First-principles data

compound & space group & case & method & calculated band gap [eV] \\
\hline
tetragonal Sn$_2$Zn$_2$Eu & P4/nmm & (100) face, 9.1-Å-thick slab & HISS & 0.00 \\
orthorhombic RbCsBr$_2$F$_2$ & Cmcm & - & LAK & 3.11 \\
CuZn2Al & - & (100) film, about 9 Å thick (on the ordered crystal's own axes), with In for the outermost Al & HSE06 & 0.00 \\
HfPd2In & - & (110) film, about 10 Å thick, with Sn for the outermost In & HSE06 & 0.00 \\
AgAu$_8$ & - & (110)-cut slab, approximately 12 Å thick, {100} in cubic notation, with copper replacing the outermost gold & PBEsol & 0.00 \\
rhombohedral V$_2$MgSr$_2$O$_8$ & R$\bar{3}$m & - & DD-r2SCANH & 6.31 \\
trigonal TlNO$_2$ (thallium(I) nitrite) & P3$_1$21 & - & HSE12s & 3.46 \\
tetragonal ordered Hf$_2$Ge$_{0.5}$Si$_{0.5}$ & P4/mcc & (101) face, 10.2-Å-thick slab & HSE06 & 0.00 \\
tetragonal InCu$_8$ & I4/mmm & (100) face, 3.9-Å-thick slab & LDA & 0.00 \\
Ca2PdAl3 & P63/mmc & (10-10) surface, 14.5 Å film & HSE03 & 0.00 \\
orthorhombic SrSbO$_2$Cl & Cmcm & (100) face, 5.6-Å-thick slab & PBEsol & 2.25 \\
tetragonal CuZrSiP & P4/nmm & (100) face, 3.6-Å-thick slab & PBEsol & 0.00 \\
monoclinic RuOsP$_4$ & P2/m & (110) face, 12.6-Å-thick slab & HSE06 & 0.00 \\
trigonal ThCs$_2$I$_6$ & P$\bar{3}$m1 & (10$\bar{1}$0) face, 7.2-Å-thick slab & r2SCAN+rVV10 & 3.49 \\
monoclinic Si$_4$CSn$_3$ & Cm & - & HISS & 0.00 \\
SnHgS2 & P-1 & - & HSE06 & 0.00 \\
rhombohedral Ga$_2$Pd$_4$ScMg & R$\bar{3}$m & (10$\bar{1}$0) face, 6.4-Å-thick slab & optPBE-vdW & 0.00 \\
tetragonal PdMg$_2$ & I4/mcm & (100) face, 9.5-Å-thick slab & HSE06 & 0.00 \\
GeAs2Te4 & R-3m & sheet, 1 layer & HSE06 & 0.77 \\
monoclinic Sn$_3$NbS$_8$ & P2/m & ultrathin sheet, 2 layers thick & HSEsol & 0.00 \\
Rb3NaAu2Sb2 & Pm & - & HSE12s & 1.21 \\
trigonal Cu$_2$Ni$_3$Ru & P3m1 & - & HISS & 0.00 \\
cubic Rb$_3$AsS$_4$ (rubidium thioarsenate) & I$\bar{4}$3m & - & DD-PBE0 & 4.53 \\
tetragonal Cu$_2$V$_3$ & I4/mmm & - & BLYP & 0.00 \\